PBEsol+SOC predicts that palladium incorporated on the silicon sublattice (site 1 of 2) in keatite (SiO$_{2}$) (1 in 12) has a total magnetic moment per cell of 1.977 Bohr magnetons, a largest single-site spin moment (m$_{max}$) of 0.791 Bohr magnetons and a maximum absolute m$_{orb}$ over all atomic sites of 0.017 Bohr magnetons.
PBEsol gives Co3CuAl2 (space group P3m1) (remark: doubtful) a magnetic moment of 0.5 Bohr magnetons per atom.
GFN1-xTB (tight binding) gives ZrTaMo$_{2}$S$_{8}$ (space group P$\bar{6}$m2) (remark: doubtful: it relaxed to a cell whose proportions differ from the given one's by over 8%) a N(E) within ~0.4 eV of E$_{F}$ of 0.305 states/eV per atom.
LDA predicts that antimony incorporated on the cobalt sublattice in fluorite-type CoSi$_{2}$ (space group Fm$\bar{3}$m) (1 in 8) has a N(E) within ~0.4 eV of E$_{F}$ of 0.248 states/eV per atom.
r2SCAN+D3(BJ)-ATM predicts that H substituting for O (3-fold site) in LuSeO3F (space group P21/m) (1 in 12) (remark: doubtful: differences from other cells or methods may come from unequal k-meshes, smearings or other settings) has a largest single-site spin moment (m$_{max}$) of 0.178 Bohr magnetons.
AM05 gives the (0001) surface of MoGe2 (space group P6222) (9.0 Å film) a work function of 4.1 eV.
HSE06 predicts that Y$_{3}$Zn$_{2}$Si$_{4}$ (space group C2/m) (remark: doubtful: it includes the strain energy of another functional's geometry) has an enthalpy of formation of -0.7 eV atom⁻¹.
r2SCAN predicts that Co$_{2}$NiPd$_{2}$Pt$_{5}$Cu$_{6}$ (space group P1) (remark: doubtful: the run may have ended in a false, metastable or unconverged electronic or spin state) has an enthalpy of formation of 0.0 eV atom⁻¹.
LDA gives the Hf$_{4}$GePN$_{2}$ (11$\bar{2}$0) surface (space group P$\bar{6}$m2) (8.2 Å film) a work function of 3.8 eV.
PBEsol predicts that the Pt$_{3}$In$_{8}$Ga (111) surface (space group Pm$\bar{3}$m) (3.7 Å film) has a work function of 4.1 eV.
PBEsol gives Ta$_{2}$NbAl$_{2}$ (space group P4/mbm) an enthalpy of formation of -0.2 eV atom⁻¹.
mTASK gives a 2D slab of HfSSe (space group C2/m) (2 layers) an effective mass of electrons of 0.41 m_e.
AM05 predicts that Mg$_{2}$PtAg$_{3}$ (space group P2/m) has a N(E) within ~0.4 eV of E$_{F}$ of 0.300 states/eV per atom.
HISS predicts that bismuth incorporated on the tin sublattice in Hf$_{2}$ZrSnSe$_{8}$ (space group P3m1) (1 in 4) has a calculated largest energy gap near the Fermi level of 0.286 eV and a calculated gap between the highest occupied and lowest unoccupied levels of 0.000 eV.
HSE06 predicts that NaBeP (space group P$\bar{6}$m2) has a calculated largest energy gap near the Fermi level of 1.285 eV and a calculated gap between the highest occupied and lowest unoccupied levels of 1.285 eV.
r2SCAN gives V substituting for Ti in ZrTiPd2Cu2Al2 (space group P-4m2) (1 in 4) a ΔE$_{sub}$ of 1.1 eV.
r2SCAN+rVV10 predicts that chlorine incorporated on the sulfur sublattice (site 4 of 5) in Ge$_{4}$Sb$_{4}$S$_{5}$Te$_{5}$ (space group P1) (1 in 10) (remark: doubtful: it includes the strain energy of another functional's geometry) has a ΔE$_{sub}$ of -0.1 eV.
PET-MAD-S 1.6 (machine-learned potential) predicts that the neutral magnesium vacancy in MgRh$_{2}$Si (space group Fm$\bar{3}$m) (32-atom cell, from the pure elements) has an energy of formation of 1.0 eV.
PBEsol+D3 gives In$_{3}$Ga$_{5}$N$_{8}$ (space group Pm) a calculated largest energy gap near the Fermi level of 0.762 eV and a calculated gap between the highest occupied and lowest unoccupied levels of 0.762 eV.
PET-OMat-S+D3(BJ) (machine-learned potential) gives Na$_{2}$TeI$_{6}$ (space group R$\bar{3}$) an enthalpy of formation of -1.0 eV atom⁻¹.
r2SCAN gives bismuth incorporated on the tellurium sublattice (site 4 of 6) in CdHgTe$_{2}$ (space group P3m1) (1 in 24) (remark: doubtful: the moment doesn't fit the electron count, so bands are partly filled on this k-mesh) a total magnetic moment per cell of 0.556 Bohr magnetons and a largest single-site spin moment (m$_{max}$) of 0.123 Bohr magnetons.
HSE06 predicts that ScBiO$_{4}$ (space group Cmmm) has a bulk elastic modulus of 171 GPa.
HSE12 predicts that a (001) thin film of Ba$_{4}$PbAt$_{4}$ (about 11 Å thick (on the ordered crystal's own axes), with I for the outermost At) has a calculated band gap of 1.0 eV.
rMS-RPBEl gives the neutral boron interstitial in CoPd$_{8}$ (space group I4/mmm) (27-atom cell) a N(E) within ~0.4 eV of E$_{F}$ of 1.042 states/eV per atom and a largest single-site spin moment (m$_{max}$) of 2.305 Bohr magnetons.